Crystal; Symmetry; Case; Functional; Remark; Result
amorphous In-Ga-Zn-O (In:Ga:Zn = 3:1:2); -; "O atom (neighbours Zn at 1.98 Å (which has 5 O), In at 2.06 Å (5 O), In at 2.18 Å (5 O); 3.78 Å from the defect) at an O vacancy holding one H (charge -1; as H on metal; the missing O was bonded to 3 In; nearest metals In at 1.5 Å, In at 2.2 Å, Ga at 2.5 Å, In at 2.7 Å and In at 3.5 Å)"; r²SCAN ΔSCF; "not checked against measurements; a learned potential made the glass; it may ionize in a larger cell; metals trap two of the electrons, and in HSE06 such forms are almost never as stable as charge +1; includes a lasting rearrangement of the glass; without the cell's charged background, about 0.2 eV higher per unit of positive charge"; core-level O 1s binding-energy shift (relative to its element's mean in the defect-free film) -0.89 eV
WHCl2⁺ → WHCl⁺ + Cl (gas phase); -; -; ωB97M-V//ωB97X-D3(BJ); not checked against measurements; dissociation energy at 0 K 4.53 eV
the aqueous cleavage of the Si-O bond of Si(OH)2F-OSi(OH)3 (a cluster model of SiO2) by OH⁻; -; 2 further explicit waters, etchant at 1 mol/L, associative path; LC-ωPBE-D3(BJ)/SMD//B3LYP-D4; "this method missed its lab check; the change with temperature is unreliable"; log10 of the Eyring rate per bond in s⁻¹ (80 °C, 1 mol/L of etchant) 6.3
CCCCC(a) → CCCC(a) + C(a) on the ruthenium (10-15) surface; -; -; r²SCAN+rVV10//rev-vdW-DF2; the same calculation in rev-vdW-DF2 missed its lab check; activation barrier from the adsorbed reactant 1.09 eV
the 180° domain wall on (010) in polar orthorhombic (Pca21) ZrO2; -; with the tetragonal pattern kept and the polar layers shifted by half a cell, at +2% biaxial strain across the polar axis; PBEsol; not checked against measurements; "wall energy 216.3 mJ/m²; barrier for the whole wall to move one step (with oxygen staying in its cation tetrahedron) 36.2 mJ/m²; change in polarization across the wall (with oxygen staying in its cation tetrahedron) 93.1 μC/cm²"
amorphous In-Zn mixed oxide with a molar In-to-Zn ratio of 1:3; -; "O atom (bonded to 1 In and 3 Zn; 4.00 Å from the defect) at an O vacancy (charge 0; the missing O was bonded to 2 In and 1 Zn; nearest metals Zn at 1.6 Å, In at 1.9 Å, In at 2.3 Å, Zn at 2.7 Å and Zn at 3.1 Å)"; HSE06 on r²SCAN geometries; "such values missed their lab check; a learned potential made the glass; it may ionize in a larger cell"; quadrupole coupling C_Q of ¹⁷O 3.20 MHz
free-standing monolayer 1H-WSe2 with two neighbouring empty Se columns; -; 2D periodic supercell with 77 atoms; r²SCAN+rVV10; -; "highest filled level relative to the vacuum -5.37 eV; lowest empty level relative to the vacuum -4.51 eV"
Ta; Im-3m; off-center Cl on Ta's site; RPBE; not checked against measurements; formation energy relative to that of Cl's most stable site 0.00 eV
amorphous In-Ga-Zn-O (In:Ga:Zn = 1:2:1); -; Ga atom (bonded to 5 O at 1.88 to 2.04 Å), sample 2, generated by quenching, no defect introduced; r²SCAN with semicore states; "such values missed their lab check; a learned potential made the glass"; quadrupole coupling C_Q of ⁷¹Ga 8.7 MHz
Y substitutional at the Mo site of freestanding single-layer 2H-MoS2; -; -; r²SCAN+rVV10; such values missed their lab check; "transition level above valence band (-1/-2) 1.85 eV; transition level below conduction band (-1/-2) -0.08 eV; transition level relative to the vacuum level (-1/-2) -4.31 eV"
solid Ta(C19H33N3)(NMe2)3 (C19H33N3 has SMILES C1CCC(N=C([N-]C2CCCCC2)[N-]C2CCCCC2)CC1); -; molecular crystal, space group P-1, 2 formula units per primitive cell; r²SCAN-D4//rev-vdW-DF2; the same calculation in rev-vdW-DF2 missed its lab check on differences between like compounds; "static sublimation energy (no vibrations) 143.0 kJ/mol; sublimation enthalpy at 298 K (estimated as the static energy minus 2RT) 138.1 kJ/mol; D4 dispersion part of the static sublimation energy 104.8 kJ/mol"
amorphous In-Ga mixed oxide with a molar In-to-Ga ratio of 1:1; -; O atom (bonded to 3 In and 1 Ga at 1.90 to 2.29 Å), sample 1, generated by quenching, no defect introduced; LAK on r²SCAN geometries; "such values missed their lab check; a learned potential made the glass; the sign means little, as η is near 1"; quadrupole coupling C_Q of ¹⁷O -0.53 MHz
clean Co(0001); -; "surface Co atom (bonded to 9 Co, and to Cl of the adsorbate; level with the adsorbate-free surface's top heavy atom; one of 3 alike) beside the adsorbed product of the step HfCl4 → HfCl3* + Cl*, θ = 1.19 nm⁻²"; r²SCAN+rVV10; the product may have lower forms; "shortest bond length Co-Co 2.39 Å; longest bond length Co-Co 2.53 Å; bond length Co-Cl (to the adsorbate) 2.31 Å"
a-ZrO2 on a-Al2O3; -; "Al atom (bonded to 5 O at 1.82 to 1.97 Å; 1.6 Å from the defect's centre; 0.1 Å into the amorphous ZrO2 from the interface) at an O vacancy (charge +1; spin moment 1 μB; 1.7 Å into the amorphous ZrO2 from the interface) in a stack"; HSE06; "one small model of the interface; includes a wider rearrangement of the stack; the carrier is trapped on other atoms nearby"; intrinsic-atomic-orbital (IAO) charge of Al (ground state) 1.26 e
clean Ge(001)-(2×1) apart from the reaction site; -; "reaction SiH2Cl* → SiH2* + Cl* (decomposition of an adsorbed fragment; the group's Cl moves to a surface Ge atom that is three or more bonds from its site, and its Si atom bonds to a surface Ge atom that is two bonds from its site) at the two atoms of one dimer (Ge-SiH2Cl and Ge-Cl), 2.56 nm² supercell"; rev-vdW-DF2//r²SCAN+rVV10; "not checked against measurements; a state with two lone dangling bonds may have a lower, spin-polarized form; other bonds change too"; reaction energy 0.74 eV
ScAl7N8; Cm; interstitial Na, an ordered alloy; HSE06; this charge state isn't settled; distance from the Na atom to its nearest neighbour, N (charge -1) 2.15 Å
N occupying the oxygen site in a-Ga2O3; -; site: O, original bonds: O–Ga 1.84 Å, O–Ga 1.84 Å, O–Ga 1.91 Å; HSE06; "a learned potential made the glass; not checked against measurements, and a related check on crystals missed; the RPA puts such levels lower in energy; one site in one model; may include the glass's own relaxation"; transition level below conduction band (+1/-1) 1.99 eV
gas-phase reaction AsCl2(NEtMe) → AsCl2 + NEtMe; -; -; a collision-limit estimate on PBE0-D3(BJ); not checked against measurements; "log10 of an upper bound on the high-pressure rate constant in s⁻¹ (200 °C) -6.6; log10 of an upper bound on the high-pressure rate constant in s⁻¹ (300 °C) -2.0; log10 of an upper bound on the high-pressure rate constant in s⁻¹ (400 °C) 1.2"
amorphous HfO2 between TiN(001) electrodes with 5.2 more O per nm²; -; "Hf atom (bonded to 5 O at 1.99 to 2.09 Å; 3.5 Å into the amorphous HfO2 from the electrode's outer plane) in a stack"; r²SCAN ΔSCF; "atoms' shifts narrowly missed their lab check; one small model of the interface; the stack has a lower, rebuilt form; the shift's zero is unsure by a few tenths of an eV; the frozen core made Hf's shifts 21% too large in test molecules"; core-level Hf 4f binding-energy shift (relative to the mean line 3 to 5.5 Å from the metal in the amorphous HfO2) 0.03 eV
amorphous SiO2 with 4.1 OH per nm²; -; reaction O-H* + acetone → O-(acetone·H)*, 1.45 nm² cell, gas at 10 Pa; transition-state theory on HSE06-D3(BJ)//r²SCAN+rVV10; "r2SCAN+rVV10 missed its lab check on sticking probabilities; one patch of a glass that a learned potential made; the product can fall back, so it assumes a further step that takes 1 s; the slab has a lower form"; "log10 of the net rate per site in s⁻¹, ignoring competing reactions (150 °C) -9.6; log10 of the net rate per site in s⁻¹, ignoring competing reactions (250 °C) -10.3; log10 of the net rate per site in s⁻¹, ignoring competing reactions (350 °C) -11.0; log10 of the net rate per site in s⁻¹, ignoring competing reactions (450 °C) -11.4"
Br⁻ + InCl2⁺ ion-pair channel of gas-phase InCl2Br under electron impact; -; -; r²SCAN-D4//ωB97X-D3(BJ); not checked against measurements; thermochemical threshold energy at 0 K 8.06 eV
aqueous-phase conversion of [TeOF3(OH)2]⁻ to [TeOF4(OH)]⁻ by HF with release of H2O; -; -; ωB97M-V/SMD//B3LYP-D4 with no outer waters; not checked against measurements, and ωB97M-V/SMD's mean absolute error on binding constants is 8.1 log units; "log10 of the equilibrium constant at 25 °C 3.3; standard Gibbs energy of reaction at 25 °C -18.7 kJ/mol"
Σ13 (320)[001] symmetric tilt grain boundary in β-Sn; -; -; PBEsol; "not checked against measurements; may depend on the cell's size"; work of separation 0.94 J/m²
amorphous TiO2 with 4.1 OH per nm²; -; "reaction O-H* + Ru(tmm)(CO)3 → O-Ru(CO)3(tmm·H)* (Ru(tmm)(CO)3 = tricarbonyl(trimethylenemethane)ruthenium) at a full inhibitor layer of acetic acid (bound by AcOH + OH* → C2H3O2* + H2O; 4.1 per nm²), less one molecule per cell,, 1.46 nm² cell"; ωB97M-V//r²SCAN+rVV10; "not checked against measurements; one patch of a glass that a learned potential made"; "transition-state energy (relative to the separated reactants) 0.46 eV; activation barrier (from the adsorbed state) 1.28 eV; reaction energy (from the separated reactants to the adsorbed products) -1.15 eV"